{"compound": "antipolar orthorhombic (Pbca) Hf0.5Zr0.5O2 with Ga on 3.12% of the cation sites and P on 3.12% of the cation sites", "system": "stress-free, one quasi-random Hf15Zr15GaPO64 cell", "method": "r2SCAN+rVV10", "mean Bader charge of Ga [e]": 2.02, "mean Bader charge of Hf [e]": 2.73, "mean Bader charge of Zr [e]": 2.69, "mean Bader charge of P [e]": 3.83, "mean Bader charge of O [e]": -1.36}
{"compound": "Mg-Sn codoped zincblende GaN with 16.7% and 16.7% of the cations replaced, respectively", "system": "stress-free, Ga₃₂Mg₈Sn₈N₄₈ SQS supercell, one configuration", "method": "r2SCAN+rVV10", "mean Bader charge of Ga [e]": 1.64, "mean Bader charge of Sn [e]": 1.99, "mean Bader charge of Mg [e]": 1.69, "mean Bader charge of N [e]": -1.71}
{"compound": "Be-Si co-doped h-BN-like GaN (12.5% Be, 12.5% Si of cation sites), constrained to be planar", "system": "stress-free, Ga₃₆Be₆Si₆N₄₈ SQS supercell, one configuration", "method": "r2SCAN+rVV10", "mean Bader charge of Ga [e]": 1.70, "mean Bader charge of Si [e]": 3.13, "mean Bader charge of Be [e]": 1.74, "mean Bader charge of N [e]": -1.88}
{"compound": "Ga/P-codoped HfO₂ in the antipolar Pbca phase, 9.38 cation% Ga and 9.38 cation% P", "system": "stress-free, Hf₂₆Ga₃P₃O₆₄ SQS supercell, one configuration", "method": "r2SCAN+rVV10", "mean Bader charge of Ga [e]": 2.00, "mean Bader charge of Hf [e]": 2.73, "mean Bader charge of P [e]": 3.81, "mean Bader charge of O [e]": -1.38}
{"compound": "Mg-Ge co-doped h-BN-like GaN (25% Mg, 25% Ge of cation sites), constrained to be planar", "system": "stress-free, Ga₂₄Mg₁₂Ge₁₂N₄₈ SQS supercell, one configuration", "method": "r2SCAN+rVV10", "mean Bader charge of Ga [e]": 1.70, "mean Bader charge of Mg [e]": 1.71, "mean Bader charge of Ge [e]": 2.08, "mean Bader charge of N [e]": -1.80}
{"compound": "Hf₀.₇₅Zr₀.₂₅O₂ + 6.25 at.% Ga (cation basis), orthorhombic Pbca, antipolar, with 1.56% of O sites empty to balance the dopant charge", "system": "stress-free, Hf₂₃Zr₇Ga₂O₆₃ SQS supercell, one configuration", "method": "r2SCAN+rVV10", "mean Bader charge of Ga [e]": 2.00, "mean Bader charge of Hf [e]": 2.73, "mean Bader charge of Zr [e]": 2.68, "mean Bader charge of O [e]": -1.36}
{"compound": "Mg-Zr co-doped h-BN-like GaN (16.7% Mg, 16.7% Zr of cation sites), constrained to be planar", "system": "in-plane lattice fixed to that of wurtzite (0001) at -2% biaxial strain, one Ga₃₂Mg₈Zr₈N₄₈ special quasirandom structure", "method": "r2SCAN+rVV10", "mean Bader charge of Ga [e]": 1.67, "mean Bader charge of Mg [e]": 1.70, "mean Bader charge of Zr [e]": 2.30, "mean Bader charge of N [e]": -1.78}
{"compound": "antipolar orthorhombic (Pbca) ZrO2 with Ga on 9.38% of the cation sites and V on 9.38% of the cation sites", "system": "stress-free, one quasi-random Zr26Ga3V3O64 cell", "method": "r2SCAN+rVV10", "mean Bader charge of Ga [e]": 2.02, "mean Bader charge of Zr [e]": 2.69, "mean Bader charge of V [e]": 2.32, "mean Bader charge of O [e]": -1.29}
{"compound": "cubic rocksalt (B1) GaN with calcium and niobium substituting 25% and 12.5% of the cations, respectively", "system": "stress-free, Ga₃₀Ca₁₂Nb₆N₄₈ SQS supercell, one configuration", "method": "r2SCAN+rVV10", "mean Bader charge of Ga [e]": 1.61, "mean Bader charge of Nb [e]": 2.43, "mean Bader charge of Ca [e]": 1.46, "mean Bader charge of N [e]": -1.68}
{"compound": "Li-Ti co-doped h-BN-like GaN (8.33% Li, 16.7% Ti of cation sites), constrained to be planar", "system": "stress-free, Ga₃₆Ti₈Li₄N₄₈ SQS supercell, one configuration", "method": "r2SCAN+rVV10", "mean Bader charge of Ga [e]": 1.70, "mean Bader charge of Ti [e]": 2.06, "mean Bader charge of Li [e]": 0.88, "mean Bader charge of N [e]": -1.69}
{"compound": "Li-Ta co-doped h-BN-like GaN (8.33% Li, 8.33% Ta of cation sites), constrained to be planar", "system": "stress-free, Ga₄₀Li₄Ta₄N₄₈ SQS supercell, one configuration", "method": "r2SCAN+rVV10", "mean Bader charge of Ga [e]": 1.69, "mean Bader charge of Li [e]": 0.88, "mean Bader charge of Ta [e]": 2.56, "mean Bader charge of N [e]": -1.70}
{"compound": "Be-Ti co-doped h-BN-like GaN (4.17% Be, 4.17% Ti of cation sites), constrained to be planar", "system": "stress-free, Ga₄₄Be₂Ti₂N₄₈ SQS supercell, one configuration", "method": "r2SCAN+rVV10", "mean Bader charge of Ga [e]": 1.70, "mean Bader charge of Be [e]": 1.74, "mean Bader charge of Ti [e]": 2.06, "mean Bader charge of N [e]": -1.72}